DFT results

At the r2SCAN+SOC level, Nb3Mo5 in P-4m2 shows a volume of 16.4 Å³/atom.
At the HSE06 level, W$_4$Ti in P$\bar{1}$ shows a density of states within about 0.4 eV of the Fermi level of 0.484 states/eV per atom.
At the HSE06 level, Sn$_3$NO$_4$F$_3$ in R3 (at 5 GPa) (remark: without LO-TO splitting) shows a highest zone-center phonon frequency of 1442 cm-1.
According to HSE06, FeCoB$_2$ in Amm2 (remark: doubtful) has a shear modulus (Hill average) of 150.3 GPa, a Young's modulus (Hill average) of 372.9 GPa, a Poisson's ratio (Hill average) of 0.240, a longitudinal speed of sound in a polycrystal of 7.912 km/s, a transverse speed of sound in a polycrystal of 4.625 km/s and an elastic Debye temperature of 761.6 K.